Relaxed structures from a DFT study of one Zn atom on free-standing monolayer 1T-TiS2 with one S vacancy in the upper face

They can include metastable forms and reference structures, such as a clean host or a free molecule. Learned potentials proposed many of the starting structures, and made any amorphous part.

A slab (S31Ti16Zn, net moment 2 μB), relaxed in r2SCAN+rVV10:
48
Lattice="13.645 0 0 -6.8225 11.8169 0 0 0 17" pbc="T T F"
S 3.544 2.046 6.549
S 6.805 2.005 6.637
S 10.105 2.05 6.556
S 5.139 4.893 6.637
S 8.514 4.917 6.637
S 6.825 7.726 6.556
S 3.41 7.811 6.603
S 1.644 10.864 6.604
S -0.005 1.913 6.705
S -1.7 4.935 6.659
S 1.71 4.906 6.652
S -3.402 7.878 6.665
S 0.009 7.884 6.691
S -1.722 10.844 6.655
S -5.166 10.856 6.707
S 5.202 10.881 6.737
Ti 3.341 9.812 7.713
Ti 6.875 9.532 7.848
Ti 1.993 1.154 7.858
Ti 11.693 1.197 7.852
Ti 1.667 6.777 8.046
Ti 5.213 1.012 8.112
Ti 8.405 1.046 8.096
Ti -0.016 3.908 8.075
Ti 6.834 3.941 8.115
Ti 3.48 4.009 8.107
Ti 10.196 4.04 8.079
Ti 5.107 6.755 8.098
Ti 8.596 6.809 8.082
Ti -1.701 6.897 8.052
Ti -3.448 9.859 8.087
Ti -0.123 9.88 8.051
S 3.349 0.051 9.437
S 1.715 2.883 9.432
S 1.717 8.871 9.445
S 10.28 0.07 9.454
S 11.933 2.907 9.452
S 5.133 2.967 9.52
S 8.521 2.974 9.51
S -3.377 5.935 9.53
S 0.003 5.887 9.485
S 3.38 5.921 9.524
S 6.834 5.9 9.506
S -1.727 8.884 9.49
S 5.199 8.871 9.455
S 8.476 8.889 9.451
S -0.007 11.791 9.531
Zn 3.452 9.874 10.451

A slab (S31Ti16Zn), relaxed in r2SCAN+rVV10:
48
Lattice="13.645 0 0 -6.8225 11.8169 0 0 0 17" pbc="T T F"
S 3.532 2.045 6.948
S 10.119 2.045 6.949
S 0.001 1.939 7.019
S -1.728 4.93 7.046
S 1.725 4.936 7.044
S 6.826 7.744 6.955
S -0.001 7.881 7.042
S -5.141 10.849 7.021
S -1.687 10.843 7.047
S 1.684 10.839 7.048
S 5.128 10.841 7.006
S 6.827 2.004 7.075
S 5.142 4.918 7.081
S 8.519 4.924 7.091
S -3.418 7.86 7.053
S 3.408 7.859 7.051
Ti 1.926 1.108 8.219
Ti 11.724 1.086 8.203
Ti 6.807 9.62 8.2
Ti 0.003 3.933 8.391
Ti -1.682 6.909 8.44
Ti 3.391 9.844 8.422
Ti -3.408 9.857 8.409
Ti 5.19 0.984 8.491
Ti 8.458 0.975 8.493
Ti 3.443 3.993 8.487
Ti 10.213 3.986 8.498
Ti 5.074 6.847 8.496
Ti 1.688 6.897 8.455
Ti 8.563 6.854 8.508
Ti -0.006 9.845 8.467
Ti 6.822 3.935 8.556
S 3.325 0.016 9.813
S 10.318 0.015 9.81
S 1.673 2.879 9.806
S 11.958 2.87 9.797
S -0.009 5.885 9.848
S 5.171 8.93 9.806
S 8.458 8.927 9.8
S 8.54 2.946 9.911
S 5.101 2.951 9.912
S -3.399 5.915 9.904
S 3.381 5.921 9.908
S 6.818 5.929 9.91
S -1.733 8.868 9.856
S 1.719 8.872 9.862
S -0.006 11.785 9.92
Zn 0.005 0.006 10.052

A slab (S31Ti16Zn, net moment 2 μB), relaxed in r2SCAN+rVV10:
48
Lattice="13.645 0 0 -6.8225 11.8169 0 0 0 17" pbc="T T F"
Zn 13.641 0.003 6.574
S 3.578 2.067 7.413
S 10.065 2.067 7.411
S 6.821 7.684 7.411
S -0.003 2.015 7.491
S 6.822 1.995 7.544
S 5.139 4.91 7.543
S 8.505 4.911 7.543
S -1.711 4.954 7.539
S 1.707 4.954 7.543
S -3.389 7.861 7.545
S -0.001 7.879 7.533
S 3.386 7.862 7.543
S -5.086 10.814 7.494
S -1.679 10.821 7.545
S 1.677 10.821 7.54
S 5.076 10.812 7.489
Ti 2.036 1.179 8.719
Ti 11.607 1.178 8.716
Ti 6.819 9.464 8.716
Ti -1.703 6.895 8.934
Ti 1.695 6.9 8.926
Ti 0 9.845 8.935
Ti 5.223 0.985 8.992
Ti 8.421 0.983 8.988
Ti 6.826 3.935 9.035
Ti 3.464 4.034 8.988
Ti 10.182 4.032 8.988
Ti -0.006 4.088 8.978
Ti 5.062 6.799 8.987
Ti 8.58 6.799 8.991
Ti -3.28 9.771 8.983
Ti 3.282 9.777 8.979
S 3.329 0.022 10.269
S 10.308 0.024 10.271
S 1.681 2.878 10.268
S 11.955 2.88 10.271
S 5.171 8.922 10.268
S 8.467 8.922 10.267
S 5.111 2.954 10.398
S 8.528 2.954 10.4
S -3.381 5.93 10.425
S -0.003 5.918 10.396
S 3.375 5.93 10.42
S 6.819 5.913 10.397
S -1.706 8.864 10.403
S 1.697 8.862 10.395
S -0.002 11.78 10.426

A slab (S31Ti16Zn, net moment 2 μB), relaxed in r2SCAN+rVV10:
48
Lattice="13.645 0 0 -6.8225 11.8169 0 0 0 17" pbc="T T F"
Zn 1.667 0.965 6.375
S 10.099 2.052 7.568
S 6.824 7.723 7.57
S 3.465 2.002 7.662
S 6.794 1.982 7.691
S -1.696 4.935 7.722
S 1.696 4.915 7.724
S 5.11 4.898 7.692
S 8.506 4.913 7.693
S -3.4 7.885 7.726
S -0.006 7.876 7.692
S 3.399 7.858 7.672
S -1.719 10.829 7.728
S 1.68 10.833 7.671
S 5.166 10.862 7.706
S 0.057 1.906 7.856
S -5.145 10.918 7.858
Ti 11.627 1.123 8.883
Ti 6.785 9.512 8.885
Ti 8.414 0.987 9.109
Ti 10.181 4.013 9.136
Ti 5.061 6.799 9.11
Ti 8.564 6.814 9.139
Ti -1.709 6.892 9.11
Ti 1.704 6.93 9.081
Ti 0.03 9.834 9.086
Ti 3.426 9.861 9.05
Ti 5.212 0.953 9.179
Ti 2.024 1.169 9.24
Ti 6.811 3.932 9.155
Ti -0.005 4.012 9.168
Ti 3.428 4.04 9.176
Ti -3.349 9.81 9.175
S 10.275 0.024 10.443
S 5.156 8.891 10.443
S 11.928 2.869 10.451
S 5.115 2.958 10.54
S 8.516 2.951 10.532
S -0.002 5.935 10.543
S 6.81 5.904 10.532
S -1.684 8.852 10.546
S 1.73 8.878 10.497
S 8.446 8.9 10.453
S 1.694 2.997 10.621
S -3.393 5.921 10.57
S 3.384 5.964 10.566
S -3.383 11.79 10.625
S 0.033 11.768 10.569

A slab (S31Ti16Zn, net moment 2 μB), relaxed in r2SCAN+rVV10:
48
Lattice="13.645 0 0 -6.8225 11.8169 0 0 0 17" pbc="T T F"
Zn 11.961 0.956 6.381
S 3.529 2.042 7.565
S 6.804 7.714 7.563
S 6.83 1.974 7.689
S 10.161 1.994 7.658
S -1.713 4.909 7.716
S 1.681 4.921 7.717
S 5.118 4.906 7.695
S 8.513 4.889 7.689
S -3.414 7.848 7.668
S -0.012 7.867 7.681
S 3.386 7.875 7.716
S -1.695 10.824 7.669
S 1.699 10.82 7.716
S -5.179 10.852 7.696
S -0.076 1.896 7.853
S 5.128 10.91 7.852
Ti 2.002 1.103 8.873
Ti 6.853 9.507 8.872
Ti -3.431 9.842 9.046
Ti 5.215 0.976 9.113
Ti 3.444 4 9.135
Ti 5.066 6.81 9.134
Ti 8.57 6.788 9.111
Ti -1.721 6.916 9.084
Ti 1.681 6.889 9.087
Ti -0.044 9.825 9.085
Ti 8.416 0.943 9.169
Ti 11.6 1.163 9.239
Ti 6.827 3.92 9.156
Ti -0.02 4.005 9.161
Ti 10.199 4.032 9.168
Ti 3.326 9.804 9.159
S 3.346 0.014 10.44
S 1.699 2.86 10.438
S 5.181 8.892 10.436
S 8.469 8.886 10.439
S 5.107 2.942 10.529
S 8.509 2.949 10.542
S -0.015 5.928 10.537
S 6.814 5.898 10.528
S 1.667 8.841 10.537
S -1.75 8.871 10.497
S -1.714 2.99 10.619
S 3.379 5.911 10.557
S -3.402 5.957 10.567
S -0.052 11.759 10.567
S 3.361 11.781 10.619

A slab (S31Ti16Zn, net moment 2 μB), relaxed in r2SCAN+rVV10:
48
Lattice="13.645 0 0 -6.8225 11.8169 0 0 0 17" pbc="T T F"
Zn -0.001 0.002 6.413
S 3.55 2.052 7.612
S 10.092 2.051 7.611
S 6.821 7.716 7.611
S -0.003 1.929 7.748
S 6.82 1.996 7.717
S -1.716 4.94 7.709
S 1.714 4.939 7.711
S 5.137 4.912 7.718
S 8.504 4.913 7.717
S -3.404 7.866 7.714
S -0.002 7.879 7.703
S 3.402 7.864 7.711
S -1.692 10.832 7.714
S 1.686 10.833 7.709
S 5.151 10.855 7.747
S -5.155 10.855 7.752
Ti 2.018 1.167 8.952
Ti 11.623 1.167 8.951
Ti 6.821 9.485 8.95
Ti -0.004 4.022 9.123
Ti -1.707 6.893 9.094
Ti 1.7 6.896 9.087
Ti -3.341 9.806 9.134
Ti -0.001 9.85 9.095
Ti 3.338 9.809 9.123
Ti 5.214 0.991 9.168
Ti 8.427 0.99 9.164
Ti 6.824 3.937 9.19
Ti 3.464 4.022 9.166
Ti 10.179 4.024 9.164
Ti 5.071 6.805 9.166
Ti 8.572 6.805 9.168
S 3.356 0.018 10.483
S 10.281 0.018 10.481
S 1.69 2.904 10.48
S 11.948 2.904 10.481
S -0.003 5.909 10.535
S -1.708 8.864 10.539
S 1.704 8.865 10.535
S 5.153 8.902 10.479
S 8.484 8.901 10.482
S 5.117 2.958 10.575
S 8.523 2.957 10.574
S -3.373 5.933 10.587
S 3.37 5.933 10.584
S 6.819 5.907 10.575
S -0.002 11.772 10.587

A slab (S31Ti16Zn, net moment 2 μB), relaxed in r2SCAN+rVV10:
48
Lattice="13.645 0 0 -6.8225 11.8169 0 0 0 17" pbc="T T F"
S 6.844 1.949 6.64
S 10.281 1.958 6.644
S -1.715 4.875 6.617
S 5.189 4.9 6.614
S 8.534 4.947 6.633
S 0.048 7.845 6.627
S 1.75 10.839 6.598
S 3.426 1.955 6.687
S 1.755 4.892 6.673
S -3.376 7.924 6.698
S 3.447 7.851 6.65
S 6.834 7.913 6.719
S -1.713 10.767 6.689
S 5.25 10.763 6.728
S 0.107 1.909 6.761
Ti 11.869 0.932 7.991
Ti 8.524 0.97 8.044
Ti -0.017 4.035 8.005
Ti 10.132 4.001 8.017
Ti -1.62 6.795 8.037
Ti 1.738 6.881 8.019
Ti 0.139 9.824 8.032
Ti 3.342 9.816 8.046
Ti 5.178 0.934 8.056
Ti 6.854 3.906 8.101
Ti 3.56 4.001 8.06
Ti 5.1 6.77 8.082
Ti 8.563 6.922 8.095
Ti 1.84 1.312 8.247
Ti 6.574 9.594 8.307
Ti -3.074 9.655 8.266
S -5.074 8.903 9.435
S -3.418 11.759 9.398
S 5.169 2.921 9.488
S 8.549 2.936 9.47
S 11.888 2.974 9.54
S -3.397 5.883 9.47
S 0.042 5.901 9.49
S 3.434 5.902 9.51
S 6.853 5.876 9.487
S 1.735 8.822 9.494
S -6.716 11.741 9.483
S 0.05 11.797 9.473
S 3.432 11.808 9.463
S -1.533 8.763 9.587
S 5.005 8.755 9.62
S 1.784 3.108 9.7
Zn -0.021 1.941 10.402

A slab (S31Ti16Zn, net moment 2 μB), relaxed in r2SCAN+rVV10:
48
Lattice="13.645 0 0 -6.8225 11.8169 0 0 0 17" pbc="T T F"
S -0.452 2.282 6.455
S 10.044 2.036 6.973
S -1.844 5.019 7.038
S 5.216 10.73 7.021
Zn 1.246 1.148 7.115
S 1.759 4.867 7.057
S 3.44 7.812 7.059
S -0.007 7.878 7.092
S 1.679 10.815 7.077
S 6.772 1.914 7.25
S 5.155 4.845 7.177
S 8.47 4.942 7.214
S 6.876 7.834 7.172
S -3.428 8.003 7.349
S 3.378 1.779 7.449
S -1.789 10.752 7.415
Ti 11.766 1.065 8.11
Ti -0.112 4.012 8.287
Ti 1.712 6.911 8.44
Ti 3.407 9.841 8.413
Ti -1.66 6.821 8.52
Ti 5.07 6.785 8.539
Ti 8.528 0.955 8.566
Ti 10.133 3.957 8.56
Ti 3.377 4.092 8.607
Ti 6.639 9.599 8.607
Ti 0.167 9.768 8.573
Ti 6.761 3.876 8.682
Ti 8.527 6.847 8.706
Ti 5.385 0.805 8.824
Ti -3.088 9.633 9.04
S 0.538 0.108 9.115
Ti 2.481 1.289 9.549
S -1.63 2.828 9.695
S 10.409 0.008 9.78
S -0.002 5.856 9.85
S 1.82 8.791 9.931
S 8.568 2.914 10.01
S 10.26 5.831 10.01
S 6.78 5.874 10.043
S 3.38 5.968 10.001
S 5.059 8.835 9.984
S 8.47 8.911 10.001
S 5.044 2.902 10.06
S 1.597 3.258 10.14
S 0.243 11.691 10.122
S -1.465 8.661 10.189
S -3.019 11.576 10.545
